- gold antimonide Au2Sb (No. 194): r²SCAN unit-cell edge length a 4.128 Å, c 8.918 Å
- nickel cobalt oxide (No. 141), Pt(Ni), site fraction 1/4: GGA-PBEsol unit-cell edge length a 5.647 Å, c 8.136 Å, average distance from the impurity site to the 4 nearest atoms 2.034 Å, volumetric strain based on volume per atom 2.517 %
- Y2PTe (R3m), La substituting for Y (3-fold site), 1 in 14: r²SCAN unit-cell edge length a 4.100 Å, c 21.81 Å, average distance from the impurity site to the 3 nearest atoms 2.885 Å, volumetric strain based on volume per atom 1.450 %
- Mn-Fe compound Mn3Fe4 (No. 146): r²SCAN unit-cell edge length a 10.58 Å, c 2.428 Å
- Nb-Rh-Pt compound Nb4RhPt3 (No. 123), Ti(Nb) (next to 4 Nb and 8 Pt), site fraction 1/16: r²SCAN unit-cell edge length a 2.807 Å, c 16.22 Å, average distance from the impurity site to the 12 nearest atoms 2.826 Å, volumetric strain based on volume per atom -0.374 %
- Nb-Mo-Ru compound Nb2MoRu (No. 225), Pb(Mo), site fraction 1/8: r²SCAN unit-cell edge length a 6.407 Å, average distance from the impurity site to the 8 nearest atoms 2.878 Å, volumetric strain based on volume per atom 1.526 %
- In4Al4P3As5 (No. 8), Mg(In) (site 2 of 4), site fraction 1/8: r²SCAN unit-cell edge length a 13.61 Å, b 4.039 Å, c 14.39 Å, average distance from the impurity site to the 4 nearest atoms 2.577 Å, volumetric strain based on volume per atom -0.505 %
- zirconium titanium tin sulfide Zr2TiSnS8 (No. 10), N(S) (site 2 of 4), site fraction 1/16: r2SCAN+D3(BJ) unit-cell edge length a 6.271 Å, b 3.584 Å, c 11.39 Å, average distance from the impurity site to the 3 nearest atoms 2.065 Å, volumetric strain based on volume per atom -2.972 %